According to EV93, trigonal Cd2Zn4S3Se3 (#156) has a hole mass (harmonic mean over directions) of 0.503 m_e. According to r2SCAN, Na2LiSbSe4 (I-4) (remark: doubtful: it relaxed to a cell whose proportions differ from the given one's by over 8%) has a hole mass (harmonic mean over directions) of 1.302 m_e. According to PBEsol, rhombohedral LaAgSeTe (#166) has a hole mass (harmonic mean over directions) of 0.643 m_e. According to LDA, hexagonal ZnTe (#186) ((10-10) in-plane biaxial strain of -0.8%) has a hole mass (harmonic mean over directions) of 0.203 m_e. As measured, unstrained ZnTe (zinc blende, F-43m) has a hole mass of 0.6 m_e (single value). According to PBEsol, tetragonal Sr5Bi2OS (#123) has a hole mass (harmonic mean over directions) of 0.166 m_e, a shear modulus (Hill average) of 27.92 GPa, a Young's modulus (Hill average) of 68.69 GPa, an elastic constant C11 of 85.80 GPa and an elastic constant C12 of 18.78 GPa. At the r2SCAN-L level, monoclinic Pb2Cd4Se3Te3 (#8) (at 4.5 GPa) shows a hole mass (harmonic mean over directions) of 0.677 m_e. At the mTASK level, ScGaBr6 (Fm-3m) (remark: doubtful) shows a hole mass (harmonic mean over directions) of 1.144 m_e. According to LDA, GaAlP2 (P3m1) has a hole mass (harmonic mean over directions) of 0.313 m_e.